formula & space group & method & average distance from the Sb site to its 5 nearest neighbors [angstrom] \\
\hline
monoclinic AuSb$_2$Si$_4$ & C2/m & r²SCAN & 2.778 \\